{"compound": "Cd2Hg3S4Se", "space_group": "Imm2", "method": "HSE06", "enthalpy of formation [eV per atom]": -0.4}